First-principles data

[DFT-r2SCAN] Ta self-diffusion along the Σ7 (321)[-111] symmetric tilt grain boundary in bcc Ta (remark: this method missed its lab check): tantalum vacancy migration barrier in the [-111] direction = 0.93 eV, tantalum vacancy migration barrier in the [1-45] direction = 1.23 eV